DFT results

h-boron nitride (#194) (shear strain of +3.38% between the [1-100] and [11-20] directions) was studied in PBE0@PBE, where its calculated energy gap equals 5.5 eV. When unstrained BN (h-BN, P63/mmc) is measured, the band gap is 5.9 eV (approximate). Within GGA-PBE, monoclinic CsSbSe2 (#13) is found to have a calculated energy gap of 1.4 eV. Within HSE06+D3(BJ), ZrTiS4 (P-4m2) (at 8 GPa) is found to have a calculated energy gap of 0.8 eV. Within PBE0@PBE, orthorhombic LiNO2 (#44) is found to have a calculated energy gap of 4.8 eV.